alpha-aluminium oxide, V_O–H_i complex, in its lowest form at each charge by DFT-r2SCAN (remark: not checked against measurements) → relaxation volume ΔV_rel of the -3 charge state, Fermi energy at the valence band edge 15.9 Å³, charge-state -3 relaxation volume, Fermi level pinned to the conduction band edge -8.0 Å³, ∂E^f/∂ε_biax, (001) plane, tensile ε > 0, q = -3, E_F = VBM -688 meV/%, rate of change of the formation energy with uniaxial-stress tensile strain along [100], q = -3, Fermi energy at the valence band edge, lowest value over orientations -385 meV/%, strain coefficient of the formation energy (tension positive) for uniaxial loading along [100] with free lateral relaxation, most positive over orientations, charge -3, Fermi level at E_V -71 meV/%
Cl2 adsorbed on Si(100)-(2×1), with one Cl on each dimer atom, coverage 0.85 per nm², intact by r2SCAN+rVV10 (remark: at best metastable, as a reacted form is lower in r2SCAN+rVV10) → deformation energy of the surface 0.00 eV, E_def(adsorbate) 0.00 eV, interaction energy between the distorted adsorbate and distorted surface -0.18 eV, change in nonlocal dispersion energy on adsorption -0.12 eV, ΔZPE of adsorption 0.01 eV, highest normal-mode wavenumber of the adsorbate in the harmonic approximation 550 cm⁻¹
Cu4Al (P213), r2SCAN structure by PBEsol + Boltzmann transport with a constant mean free path (remark: not checked against measurements) → three-axis average of the transverse orbital MR at a field-mean free path product of 100 T nm 2.5 %, three-axis average of the transverse orbital MR at a field-mean free path product of 1000 T nm 53 %, orbital contribution to the longitudinal magnetoresistance at Bλ = 100 T nm, averaged over x, y and z 1.1 %, orbital contribution to the longitudinal magnetoresistance at Bλ = 1000 T nm, averaged over x, y and z 18 %
SeCl(NCO) → SeCl + NCO (gas phase) by r2SCAN-D4//ωB97X-D3(BJ) (remark: not checked against measurements) → bond strength (BDE, 0 K) 2.41 eV
amorphous InGaZnO4 (cooled at 3 K/ps), Ga atom (bonded to 4 O; 3.10 Å from the defect) at interstitial H (charge +1; as a hydroxyl; nearest metals Zn at 2.4 Å, In at 2.6 Å, In at 2.7 Å, Zn at 2.9 Å and Zn at 3.0 Å) by HSE06 on r2SCAN geometries (remark: such values missed their lab check; a learned potential made the glass) → ⁷¹Ga quadrupole coupling constant (C_Q) 13.4 MHz
polar orthorhombic (Pca21) Hf0.5Zr0.5O2 with In on 6.25% of the cation sites and Ta on 6.25% of the cation sites, stress-free, one quasi-random Hf14Zr14In2Ta2O64 cell, uniform polarization reversal with the polar and spacer layers swapping roles by DFT-PBEsol (remark: the same calculation in r2SCAN+rVV10 missed its lab check; another path to the same state is lower; real films switch at far lower fields) → E_c (intrinsic, max. path slope, forward) 13.9 MV/cm, intrinsic E_c from the steepest slope of the path (backward) 14.3 MV/cm
gaseous LiEt by PBE0-D3(BJ) → electric dipole moment 5.74 D, energy of the highest occupied molecular orbital -4.60 eV, computed HOMO-LUMO separation 3.46 eV, zero-point correction 164.1 kJ/mol, absolute entropy at 298 K (standard state) 273 J/(mol K), strongest IR band position (harmonic) 441 cm⁻¹
elementary step *HCN → *CH + *N on the Hf/N-terminated (100) facet of HfN by r2SCAN+rVV10//rev-vdW-DF2 (remark: the same calculation in rev-vdW-DF2 missed its lab check; the program warned about an electronic state; a much lower path may exist) → activation energy from the adsorbed reactant 2.50 eV, TS energy vs. gas-phase reactant 0.28 eV
5-layer stack of WSe2 in AbA BcB CbC BcB CaC stacking, sites lettered from the bottom, anions in capitals by r2SCAN+rVV10 (remark: not checked against measurements) → areal binding energy per interlayer interface 22.21 meV/Å², dipole potential step (upper vacuum relative to lower vacuum) -95.6 mV, out-of-plane 2D polarisation (positive upwards) -0.846 pC/m
Ru(CO)4* on O-precovered Ru(0001), 7.9 O nm⁻², 1.02 nm² cell by r2SCAN+rVV10//rev-vdW-DF2 (remark: the same calculation in rev-vdW-DF2 missed its lab check on clean surfaces; an adsorbed state may be short-lived; it may split as it lands) → change in adsorption energy relative to the clean surface (positive = weaker binding) 1.64 eV
AlN in the flat-layer P6_3/mmc-type hexagonal structure (planarity imposed), cation sites 6.25% occupied by Zr and 2.08% vacant for charge neutrality, stress-free, one quasi-random Al44Zr3N48 cell by HSE06 on r2SCAN+rVV10 geometries (remark: this method missed its lab check) → computed E_g (counting any defect levels) 4.0 eV
oxygen vacancy in amorphous In–Zn–O (In:Zn = 5:1), mean over samples by HISS + transition-state theory with r2SCAN prefactors (remark: a learned potential made the glass; not checked against measurements) → lg(D / cm² s⁻¹) at 100 °C, Fermi level at E_C, with trapping at charge 0 -18.9, lg(D / cm² s⁻¹) at 200 °C, Fermi level at E_C, with trapping at charge 0 -15.0, lg(D / cm² s⁻¹) at 300 °C, Fermi level at E_C, with trapping at charge 0 -12.5, lg(D / cm² s⁻¹) at 400 °C, Fermi level at E_C, with trapping at charge 0 -10.8
Cu(111) (clean surface), full inhibitor layer of hexamethyldisilazane (bound by SiMe3(NHSiMe3) → Si2C6H18N* + ½ H2), 1.48 nm² cell, 2.7 molecules per nm² by optB88-vdW//r2SCAN+rVV10 (remark: r2SCAN+rVV10 missed its lab check on layers' densities and losses; the full layer is unfavourable at 200 °C and 100 Pa; this layer may not form) → mean per-molecule reaction energy (ΔE) -0.08 eV, reaction energy of putting back the most weakly held molecule -0.39 eV
dissociative ionization of gas-phase CrOF4 by electron impact to give CrOF3⁺ + F + 2e⁻ by B2GP-PLYP-D3(BJ)//ωB97X-D3(BJ) (remark: not checked against measurements) → thermochemical threshold E_th(0 K) 12.72 eV
C (Fd-3m), As on C's site next to interstitial H, in its lowest form at each charge by DD-r2SCAN (remark: the pair may not be bound) → relaxation volume ΔV_rel of the +1 charge state, Fermi energy at the valence band edge 15.8 Å³, charge-state +1 relaxation volume, Fermi level pinned to the conduction band edge 16.7 Å³, min. slope of formation energy vs. (001) biaxial tensile strain across orientational variants of the defect, q = +1, E_F = VBM -863 meV/%, maximum dE_f/dε over defect orientations for biaxial tensile strain in the (001) plane, q = +1, E_F at the VBM -754 meV/%, rate of change of the formation energy with uniaxial-stress tensile strain along [110], q = +1, Fermi energy at the valence band edge, lowest value over orientations -543 meV/%, strain coefficient of the formation energy (tension positive) for uniaxial loading along [110] with free lateral relaxation, most positive over orientations, charge +1, Fermi level at E_V -311 meV/%
gas-phase dissociative ionization e⁻ + In(MeCp)Me → InMe + MeCp⁺ + 2 e⁻ by B2GP-PLYP-D3(BJ)//ωB97X-D3(BJ) (remark: not checked against measurements; a ground state's spin is unsure) → thermochemical threshold E_th(0 K) 9.07 eV